When interstitial Ta in cristobalite-like GeSe2 (I-42d) is calculated with r2SCAN+rVV10 (remark: this charge state isn't settled), the distance from the Ta atom to its nearest neighbour, Se (charge +1) is 2.45 Å. We ran DD-RSH-CAM on Ta(i) in orthorhombic antimony triselenide (remark: the guest may have taken a host atom's site; this charge state isn't settled) and found that its distance from the Ta atom to its nearest neighbour, Se (charge +2) is 2.42 Å.